Calculated properties

r2SCAN on HSE06 geometries predicts that Cl incorporated on the O sublattice adjacent to a vacant O site in m-ZrO2 (charge +2, spin 1/2, on the O site with 3 Zr at a mean 2.09 Å and the O site with 3 Zr at a mean 2.09 Å, about C1 symmetry, nucleus: Zr with 6 O at 2.03 to 2.29 Å and 1 Cl at 2.55 Å, 6.07 Å from the atom with the most spin) (remark: hardly checked against measurements for such a metal; much of the isotropic part may be the PAW potential's error; the isotropic part is numerically unsure by about 3 MHz; the orbital term is left out, and may be large; the isotropic part lacks core polarization; in a test radical the isotropic part was over 25% off the all-electron value) has an isotropic ⁹¹Zr hyperfine coupling a of -11.1 MHz.